Simulation summary

compound	space group	case	functional	remark	result
In vacancy with 2 added H atoms near the amorphous Al2O3/bixbyite In2O3(001) interface	-	distance to interface 1: 3.7 Å, bixbyite In2O3 side	HISS	one site in one model; not checked against measurements	passivation reaction energy with respect to H2 molecules, with the Fermi level at midgap of bixbyite In2O3 (negative = exothermic) -5.55 eV
HCHO adsorbed on Ru(0001) precovered with 5.9 C2H5 per nm²	-	1.02 nm² cell	optB88-vdW//rev-vdW-DF2	the same calculation in rev-vdW-DF2 missed its lab check on clean surfaces	binding energy to the surface (negative if bound) -0.85 eV; ΔΔE_ads vs. clean surface (positive = weaker binding) 0.51 eV
wz-AlN:Zn,Mo with 25% Zn and 8.33% Mo as percentages of all cation sites	-	fully relaxed, one Al32Zn12Mo4N48 SQS, uniform switching through the layered hexagonal (P6_3/mmc) structure	LDA	not checked against measurements; an electronic state is unsure; a structure has almost no gap, so the k-mesh may be too coarse	polarization switching barrier 165.0 meV per formula unit; ΔE between final and initial polarization states, E_final − E_initial, with dopants kept on their original sites 18.8 meV per formula unit
amorphous phase of In-Ga-Zn-O with 1:1:4 cation stoichiometry	-	Zn atom (bonded to 4 O at 1.92 to 2.14 Å), non-defective cell, melt-quench realization 6	r²SCAN	such values missed their lab check; a learned potential made the glass	C_Q (e²qQ/h) of ⁶⁷Zn 21.6 MHz; EFG tensor asymmetry 0.50
gaseous AsH2(hmds)	-	name: (bis(trimethylsilyl)amino)arsine	ωB97M-V without VV10//ωB97X-D3(BJ)	-	permanent dipole moment 0.23 D
ferroelectric o-phase (Pca21) Hf0.5Zr0.5O2 (001) layer between two grounded Mo (110) contacts	-	8 cation planes thick, ordered alloy, bcc Mo strained to fit the film, abrupt single-domain model, polarization counted from cubic fluorite, with 1/2 O removed for each outermost cation at its top interface, polarized away from the top interface	PBEsol on r²SCAN+rVV10 geometries	not checked against measurements	Ez in the film (+z along the out-of-plane polarization) 0.6 MV/cm
amorphous phase of In-Ga-Zn-O with 1:4:1 cation stoichiometry	-	O atom (bonded to 3 Ga; 3.46 Å from the defect) at an O vacancy (charge +2; the missing O was bonded to 2 Ga and 1 Zn; nearest metals Ga at 1.6 Å, Ga at 2.4 Å, Zn at 2.7 Å, Ga at 3.0 Å and Ga at 3.5 Å)	HSE06 on r²SCAN geometries	such values missed their lab check; a learned potential made the glass; includes a lasting rearrangement of the glass	electric quadrupole coupling constant C_Q of the O-17 nucleus 6.28 MHz
the reaction Ir(cod)(Cp)* → Ir(cod)* + (Cp)* on Ir(211)	-	cod: 1,5-cyclooctadiene	r²SCAN+rVV10//rev-vdW-DF2	the same calculation in rev-vdW-DF2 missed its lab check; the path may rise further; only an estimate, as no saddle converged	energy of the activated complex relative to the reactant in the gas phase -3.15 eV
thermal atomic layer deposition of CoSi2 from Co(CO)3(NO) followed by SiH2Cl2 on the Si-terminated CoSi2(111) surface	-	doses: 10 Pa for 2 s then 100 Pa for 10 s, with 5 s purges	a mean-field microkinetic model on rev-vdW-DF2 (worse than guessing on published processes)	this model missed its lab check; the model has no sink for the precursor's carbon, so any that stays limits growth; some by-products' volatility is assumed; saturation is unsure, as dense layers rebuild the surface; no growth of CoSi2, with solid Si3N4 favoured; that may be false, as this functional puts deposition too far uphill	net growth per cycle (GPC) of Si at 200 °C 0.0081 atoms/nm²
rearranged form of amorphous Al2O3 with OH, then modified (added HF: 5.4 per nm²)	-	recoil ejection of AlF2 from the surface, kick along the outward normal to the group AlF2 as a whole, which has 2 Al-O and 1 Al-F bonds to the surface and whose Al lies 1.29 Å below the highest atom, 1.11 nm² cell at 0 K	r²SCAN	a learned potential made the glass	average Bader charge on the bonded O neighbours prior to recoil -1.58 e
In-Zn-O in the amorphous phase (In:Zn at. ratio 2:1)	-	In atom (bonded to 5 O at 2.04 to 2.26 Å), non-defective cell, melt-quench realization 5	r²SCAN	such values missed their lab check, which had only other elements; a learned potential made the glass	indium-115 quadrupolar coupling C_Q 115 MHz; EFG tensor asymmetry 0.56
Ga-Zn-O in the amorphous phase (Ga:Zn at. ratio 1:5)	-	O atom (bonded to 4 Zn; 3.51 Å from the defect) at an O vacancy (charge 0; the missing O was bonded to 4 Zn; nearest metals Zn at 1.5 Å, Zn at 1.5 Å, Zn at 1.9 Å, Zn at 2.4 Å and Zn at 3.4 Å)	r²SCAN	such values missed their lab check; a learned potential made the glass	electric quadrupole coupling constant C_Q of the O-17 nucleus 3.13 MHz; EFG tensor asymmetry 0.12
w-AlN	-	Be_Al-Be_Al pair, charge -1, spin 1/2, about Cs symmetry, nucleus: N with 1 Be at 1.71 Å and 3 Al at 1.88 Å, 3.22 Å from the atom with the most spin	HSE06	-	smallest-magnitude principal value of the ¹⁴N hyperfine tensor 0.74 MHz; principal component of A(¹⁴N) with the second-largest magnitude 0.75 MHz; ¹⁴N HFC tensor principal value of greatest magnitude 4.00 MHz; core-polarization contribution to the ¹⁴N isotropic hyperfine coupling constant -0.94 MHz
tetragonal VAl3 intermetallic	I4/mmm	D0₂₂, [100] uniaxial-stress tension (transverse and shear stresses zero)	RPBE	not checked against measurements; in r2SCAN an instability sets in before the peak	engineering strain corresponding to the ideal tensile strength 13.8 %
germanium monovacancy near the interface of GeO2 with the (001) face of germanium	-	Δz = 3.5 Å into Ge from interface 1, site with coordination 4 (all Ge)	HSE06	one site in one model; not converged with the cell's size; this method missed its lab check	Hubbard U of the defect level, U_eff, with q = -3 as the middle charge state 0.23 eV
In-Ga-O in the amorphous phase (In:Ga at. ratio 1:2)	-	H atom (of a hydroxyl; nearest O at 1.008 and 1.63 Å; its O has Ga at 1.87 Å (which has 4 O), Ga at 2.20 Å (5 O), Ga at 2.31 Å (5 O)) at interstitial H (charge +1; as a hydroxyl; nearest metals Ga at 2.2 Å, Ga at 2.4 Å, Ga at 2.7 Å, Ga at 2.7 Å and Ga at 2.8 Å)	r²SCAN	such values missed their lab check, which had only other elements; a learned potential made the glass; includes a lasting rearrangement of the glass	²H quadrupole coupling constant C_Q 0.174 MHz; EFG tensor asymmetry 0.12
amorphous Ga-Zn oxide (Ga:Zn = 2:1)	-	metal with a share of the trapped electrons at an O vacancy holding one H (charge -1; with two electrons trapped on metals)	r²SCAN	such values missed their lab check; a learned potential made the glass; some sites may ionize in a larger cell; some sites include a lasting rearrangement of the glass	mean abs(C_Q) of ⁶⁷Zn for 11 sites with Zn as that atom 24.8 MHz; ⁶⁷Zn C_Q magnitude (min of 11 Zn sites) 12.4 MHz; max abs(C_Q) of ⁶⁷Zn over 11 sites where the atom is Zn 44.6 MHz; 1σ width of the distribution of zinc-67 quadrupolar coupling (C_Q) magnitudes over 11 Zn sites 10.5 MHz; average magnitude of C_Q(⁷¹Ga) over 40 such Ga sites 24.7 MHz; lowest gallium-71 quadrupolar coupling magnitude C_Q across 40 sites where the atom is gallium 11.5 MHz
HfZrO4	Cmmm	Pd on Hf's site	HSE06	this charge state isn't settled	distance between Pd and its nearest neighbor O in the +2 charge state 1.95 Å; distance of the Pd atom from the lattice site, charge +2 0.17 Å; distance between Pd and its nearest neighbor O in the +1 charge state 1.97 Å; distance of the Pd atom from the lattice site, charge +1 0.03 Å
decomposition of Ti(C6H6)2* to Ti(C6H6)* + C6H6* on C54-structured TiSi2(111) with Si termination and a precoverage of 5.5 I/nm²	-	1.82 nm² surface supercell	optB88-vdW//rev-vdW-DF2	the same calculation in rev-vdW-DF2 missed its lab check on clean surfaces' barriers; DFT didn't follow the whole path; it binds differently on the clean surface; the clean surface's value is doubtful	transition-state energy relative to that on the clean surface, both referenced to the gas phase -0.69 eV
the reaction Zr(CH3)2(Cp)* → Zr(CH3)(Cp)* + CH3* on Si-terminated ZrSi2(021) (axes c < a < b)	-	-	harmonic transition-state theory on r²SCAN+rVV10//rev-vdW-DF2	the same calculation in rev-vdW-DF2 missed its lab check on barriers	log10 of the forward rate constant in s⁻¹ at 200 °C 9.0; log10 of the forward rate constant in s⁻¹ at 300 °C 9.4; log10 of the forward rate constant in s⁻¹ at 400 °C 9.8; base-10 logarithm of the per-site reverse rate constant in s⁻¹ at 300 °C and unit coverages 0.2
α-cristobalite SiO2(101) with 2.4 OSiMe3 and 2.4 OH per nm²	-	O atom (in a molecule with no bond to the surface; bonded to C and Hf; one of 4 alike) of intact adsorbed Hf(OMe)4, coverage 0.61 per nm²	r²SCAN ΔSCF on r²SCAN+rVV10 geometries	not checked against measurements; one of several forms of this termination	binding-energy shift ΔEb of the O 1s photoemission peak, with O attached to C and Hf in gaseous hafnium(IV) methoxide as the reference -0.45 eV; initial-state part of the O 1s shift (relative to O bonded to C and Hf in gaseous Hf(OMe)4) 0.25 eV; final-state (screening) part of the O 1s shift (relative to O bonded to C and Hf in gaseous Hf(OMe)4) -0.70 eV
MoSi2	I4/mmm	Rh on Mo's site, rich limits set by the pure elements or spontaneous vacancies, ignoring other compounds	optB86b-vdW on r²SCAN geometries	not checked against measurements; may not be converged with the cell's size	dissolution energy of Rh from bulk Rh (Mo-rich) 1.04 eV; dissolution energy of Rh from bulk Rh (Si-rich) -0.34 eV
amorphous phase of In-Ga-Zn-O with 3:1:2 cation stoichiometry	-	O atom (bonded to 2 In and 1 Ga; 3.32 Å from the defect) at an O vacancy with one H 2.8 Å away (charge -1; as H on metal; the missing O was bonded to 1 In, 1 Ga and 2 Zn; the metals nearest to the vacant site are Ga at 1.5 Å, In at 1.8 Å, Zn at 2.7 Å, Zn at 2.9 Å and Zn at 3.0 Å)	r²SCAN	not checked against measurements; a learned potential made the glass; it may ionize in a larger cell; metals trap two of the electrons, and in HSE06 such forms are almost never as stable as charge +1; without the cell's charged background, about 0.2 eV higher per unit of positive charge; with the core hole its sign may differ	O 1s BE shift (initial state only) vs. mean O BE of the defect-free film -0.15 eV; initial-state O 1s core-level shift (CLS) from the same atom's binding energy in the pristine structure -0.34 eV
transfer of one hydrogen atom from Si2H6* to the surface, leaving SiH3SiH2*, on NiSi(111) (Ni/Si-terminated, 1.7 preadsorbed CH2CHCH2/nm²)	-	1.16 nm² surface supercell	rev-vdW-DF2	this method missed its lab check on clean surfaces' barriers	reverse activation barrier from the separately adsorbed products 1.27 eV; energy of the activated complex relative to the reactant in the gas phase -0.42 eV
2H-WS2	P6_3/mmc	H_i-Mo_W pair, 2H polytype, at the measured lattice, charge -1, Cs symmetry, local vibrational mode: the 3rd highest of 4, a bend or wag of H across its bond to S	r²SCAN	-	harmonic frequency shift on replacing the defect's hydrogen with deuterium -202.9 1/cm; ν(H)/ν(D) (harmonic, H → D at the defect) 1.388; harmonic isotope shift for ³²S → ³⁴S at an S atom 1.45 Å from the defect's H -0.5 1/cm
SiH2I2 adsorbed on Si-terminated tetragonal WSi2(112) precovered with 12.9 O per nm²	-	1.24 nm² cell	RPBE//rev-vdW-DF2	the same calculation in rev-vdW-DF2 missed its lab check on clean surfaces; the surface itself rearranges; it may split as it lands; may include a further rebuilding of the surface; it binds differently on the clean surface	ΔΔE_ads vs. clean surface (positive = weaker binding) 0.14 eV
borophosphosilicate glass with three B and two P to 14 Si (modelled as Si28B6P4O75)	-	reaction Si-O + HCl → Si-Cl + H-O of one molecule with one Si-O bond, at one 1.62 Å bond picked for a low transition state, with the attacked Si bonded to 4 O, and the leaving O to 2 Si at an angle of 137° to the bond, at the transition state	r²SCAN+rVV10	the glass is a bond-switching model; a higher saddle may lie on the way	Bader effective charge of the Si being attacked 3.21 e; Bader charge on the leaving O atom -1.54 e; Bader charge of the chlorine from the molecule -0.72 e; net Bader charge on the transferring H 0.66 e
CH3O on Cp-precovered Rh(111) (1.9 Cp/nm²)	-	1.57 nm² surface supercell	rev-vdW-DF2	-	minimum bond length from adsorbed-species oxygen to surface rhodium 2.13 Å; intramolecular C–H bond length of the adsorbed species 1.10 Å; intramolecular C–O bond length of the adsorbed species 1.42 Å
a single Re adatom on monolayer 1T-ZrS2	-	-	r²SCAN+rVV10	this method missed its lab check on barriers	adatom migration barrier for hopping in the most favorable direction 0.786 eV
zinc-blende GaAs	F-43m	H_i-Se_As pair, charge 0, C3v symmetry, local vibrational mode: the highest of 2, mainly a stretch of Ga-H	HSE06 at r²SCAN's lattice	-	harmonic wavenumber for a supercell of 64 lattice sites with single-k-point sampling 1689 1/cm
Si(100)-(2×1) surface made up of H–Si–Si–OH dimers with all OH groups on one side of the row	-	band of the O-H stretch of OH bonded to Hf and Si (one mode per cell) at the reacting site before the step O-H* + O-HfCl3* → (O)2HfCl2* + HCl (earlier: HfCl4 binds at O-H and loses Cl as HCl), 1.2 nm² supercell	r²SCAN+rVV10	-	average length of the bonds undergoing the stretching vibration 0.968 Å; bond-projected interatomic force constant in Cartesian coordinates 47.1 eV/Å²
an antiparallel bilayer of CdI2 midway between AbC AcB and AbC BaC stacking	-	sites lettered from the bottom, anions in capitals	LDA	not checked against measurements	relative stacking energy (AbC AcB set to zero) 17.76 meV per unit cell; interlayer gap Δz between the interfacial atomic planes 3.431 Å